[HSE06 hybrid DFT] C (space group #227), aluminum–beryllium complex (Al_C–Be_C), lowest formation energy configuration for each q: lowest principal value of the elastic dipole (positive if it expands the crystal) (charge 0) = 9.0 eV, middle principal value of the elastic dipole (positive if it expands the crystal) (charge 0) = 32.6 eV, highest principal value of the elastic dipole (positive if it expands the crystal) (charge 0) = 41.4 eV
[r²SCAN+rVV10//rev-vdW-DF2] CHCN* dissociation into CH* and CN* on the Hf/N-terminated HfN(100) surface (remark: not checked against measurements): reaction energy (each species adsorbed separately) = 1.32 eV
[HISS] O vacancy in a-InGaZnO4 (quench rate 270 K/ps) (remark: a learned potential made the glass; not checked against measurements): standard deviation over samples of the transition level (+2/0, between each charge's most stable site) = 0.22 eV
[r²SCAN+rVV10 on rescaled r²SCAN geometries] Mo3Si (space group #223), carbon interstitial defect, CH4 and H2 partial pressures of 1 bar each, compound formation neglected (remark: not checked against measurements): log10 of the solubility in C atoms per host atom (100 °C) = -54.3, log10 of the solubility in C atoms per host atom (400 °C) = -27.5, log10 of the solubility in C atoms per host atom (800 °C) = -14.8
[PBE0-D3(BJ)//ωB97X-D3(BJ)] the reactant complex of the gas-phase protolysis MoO2Cl2 + CH3SH → MoO2(CH3S)Cl + HCl, singlet (remark: not checked against measurements): enthalpy at 298 K relative to the separated reactants = -36.9 kJ/mol
[HSE06 on r²SCAN+rVV10 geometries] HfS2 (P-3m1) with 2.08% of the S sites occupied by Cl (6.2×10²⁰ cm⁻³), non-SOC calculation, bulk layered phase, ordered array of charge-neutral dopants, undoped lattice constants from r2SCAN+rVV10 (remark: this method missed its lab check): calculated change in the band gap on doping (between the host-like band edges) = 0.017 eV
[ωB97M(2) with measured sublimation enthalpies and rev-vdW-DF2's formation energy of the solid] reaction 2 Ru(Me-amd)2(CO)2(g) + 3/2 Si2H6(g) → Ru2Si3(s) + 4 CH3NCCH2(g) + 4 HCN(g) + 4 CO(g) + 21/2 H2(g), Me-amd: N,N'-dimethylacetamidinate (remark: the same calculation in ωB97M-V missed its lab check): reaction enthalpy at 298 K = 11.20 eV
[TASK] In dangling bond (backed by two P and one O) with Si in place of the In near the interface of Al2O3 on In-terminated InP(001), depth 0.3 Å in InP from interface 2, between its lower cation-terminated (001) face and Al2O3 (remark: one site in one model; a metastable level in HSE06; the defect moves or rebonds away from this site; the same calculation in HSE06 missed its lab check): transition level above valence band of InP (-1/-2) = 1.77 eV
[DD-r²SCAN] α-Al2O3, platinum interstitial defect, net magnetization 1 μB (q = +1), 0 μB (q = 0): mass-weighted displacement ΔQ between the charge states (+1/0) = 12.65 amu^½ Å, largest displacement of an atom between the charge states (+1/0) = 0.80 Å
[r²SCAN+rVV10] OH/H2O-terminated GaN(0001) (3:1, one ligand on every top Ga) after HCl adsorption at 3.8 nm⁻², 1.05 nm² supercell (remark: a rebuilt layer, which a real surface needn't reach; from a provisional projection; the polar slab has an unscreened field; the starting surface has a lower form): mean H-N ICOHP (added H bonded to 1 N) = -8.92 eV, mean H-N bond order ICOBI (added H bonded to 1 N) = 0.84
[PBEsol ΔSCF on HSE06 geometries] a-Al2O3-coated a-SiO2, Al atom (bonded to 1 H at 1.63 Å and 3 O at 1.71 to 1.74 Å; bonded to the added H; 2.3 Å into the amorphous Al2O3 from the interface) at an O vacancy with added 2 H (charge 0; 2.2 Å into the amorphous Al2O3 from the interface) in a stack (remark: atoms' shifts narrowly missed their lab check; one small model of the interface; the frozen core made Al's shifts 12% off in test molecules): core-level Al 2p binding-energy shift (relative to the same atom without the defect) = 0.10 eV, initial-state part of the Al 2p shift (relative to the same atom without the defect) = 0.31 eV, final-state (screening) part of the Al 2p shift (relative to the same atom without the defect) = -0.21 eV
[HSE06 on r²SCAN geometries] amorphous Ga2O3, Ga atom (bonded to 5 O; 4.00 Å from the defect) at an O vacancy (charge +2; the missing O was bonded to 3 Ga; nearest metals Ga at 1.9 Å, Ga at 2.2 Å, Ga at 2.9 Å, Ga at 3.0 Å and Ga at 3.2 Å) (remark: such values missed their lab check; a learned potential made the glass; includes a lasting rearrangement of the glass): quadrupole coupling C_Q of ⁷¹Ga = 8.5 MHz